Computed values

compound & system & method & remark & In 1s BE shift (initial state only) vs. mean In BE of the defect-free film [eV] & initial-state indium 1s core-electron binding energy minus that of the same atom without the defect [eV] \\
\hline
a-InGaZnO$_4$ model prepared by cooling at 3 K/ps & In atom (bonded to 5 O; 3.27 Å from the defect) at interstitial H (charge -1; as H on metal; nearest metals Zn at 1.6 Å, Zn at 1.7 Å, Ga at 2.7 Å, In at 2.9 Å and In at 3.3 Å) & r²SCAN & not checked against measurements; a learned potential made the glass; usually not the lowest form at this charge; without the cell's charged background, about 0.2 eV higher per unit of positive charge; with the core hole its sign may differ & -0.06 & -0.05 \\